Simulation summary

Q: What does r²SCAN+rVV10 give for amorphous Ga24Se76 (remark: a learned potential made the glass)?
A: The density is 4.473 g/cm³, the Young's modulus is 19.632 GPa, the mean coordination is 2.707, the mean bond length is 2.411 Å and the formation energy is -0.305 eV/atom.